Simulation summary

At the HSE06 on r²SCAN geometries level, an O atom (bonded to 1 Ga and 3 Zn at 1.92 to 2.28 Å) in In-Ga-Zn oxide (amorphous, 1:3:6 metal atomic ratio) (pristine, quenched model 2) (remark: such values missed their lab check; a learned potential made the glass; the sign means little, as η is near 1) shows a nuclear quadrupole coupling constant C_Q of ¹⁷O of 3.73 MHz.
According to rev-vdW-DF2, BH3 adsorbed on Mo(110) precovered with 8.9 Cl per nm² (1.12 nm² cell) (remark: this method missed its lab check on clean surfaces; the layer rearranges into a higher form than its reference, and a lower one may exist) has an E_ads (negative if bound) of -1.22 eV and an adsorption energy relative to that on the clean surface (positive = destabilized) of 1.75 eV.
At the DD-PBE0 level, F occupying the oxygen site in a-In₂O₃ (O site with In nearest neighbors at 2.12, 2.13, 2.26 and 2.36 Å before doping, E_C − E_F = 0, energies referred to ½F₂ and ½O₂) (remark: a learned potential made the glass; not checked against measurements; one site in one model) shows a formation energy in charge state +1 of -1.09 eV and a formation energy in charge state -1 of 2.05 eV.
At the DFT (r2SCAN) level, an In atom (neighbours O at 2.15, 2.17 and 2.18 Å; H at 1.96 Å; nearest metal In at 2.99 Å; 1.79 Å from the defect) with the most spin in its sphere at an O vacancy holding one H (charge 0; as H on metal; the missing O was bonded to 2 In and 1 Zn; nearest metals In at 1.8 Å, Zn at 2.0 Å, In at 2.2 Å, In at 3.5 Å and Ga at 3.5 Å) in In-Ga-Zn oxide (amorphous, 4:2:3 metal atomic ratio) (remark: not checked against measurements; a learned potential made the glass; it may ionize in a larger cell; this method's Ga and In couplings were 30 to 70% too small in two measured radicals; the isotropic part lacks core polarization; this form is never the stable one in HSE06) shows an A_iso(¹¹⁵In) of 2390 MHz, a smallest-magnitude eigenvalue of the In-115 hyperfine matrix of 2317 MHz, a principal ¹¹⁵In hyperfine coupling constant of intermediate magnitude of 2328 MHz and a ¹¹⁵In hyperfine coupling tensor principal component (largest in magnitude) of 2524 MHz.
At the ωB97X-D3(BJ) level, the protonolysis reaction Rh(CH₂CHCH₂)(CO)₂(g) + HCOOH(g) → Rh(HCOO)(CO)₂(g) + CH₃CHCH₂(g) shows a reacting Rh-C bond length in reactant 1 of 2.17 Å, a Rh–C Mayer bond order in the first reactant (reacting bond) of 1.51, a Hirshfeld charge q_Rh in reactant 1 of 0.16 e, a H–O interatomic distance for the bond undergoing reaction in the second reactant of 0.97 Å and a BO_Mayer(H–O) of the reacting bond in reactant 2 of 0.95.
At the r²SCAN-D4//ωB97X-D3(BJ) level, the dissociation of an isolated RuF₂Cl₂ molecule into RuF₂Cl and Cl⁻ upon capture of a free electron (remark: not checked against measurements; a ground state's spin is unsure) shows an E_th (thermochemical, 0 K) of -1.07 eV.
According to r²SCAN+rVV10, wurtzite AlN with Mg on 8.33% of the cation sites and Ti on 8.33% of the cation sites ((0001) film at 0% biaxial strain, one quasi-random Al40Mg4Ti4N48 cell, lowest unconstrained path found for polarization reversal in 48 formula units) (remark: not checked against measurements) has an energy barrier to polarisation reversal, ΔE_b of 79.9 meV per formula unit.
According to DD-PBE0, chlorine incorporated in place of oxygen in an amorphous In-Zn-O network (In-to-Zn ratio of 1 to 1) (In–O bond distances of 2.08, 2.12 and 2.15 Å at this oxygen site before the defect is introduced) (remark: a learned potential made the glass; not checked against measurements; one site in one model; may include the glass's own relaxation; includes a lasting rearrangement of the glass) has a (+1/-1) charge transition level below the CBM of -0.27 eV.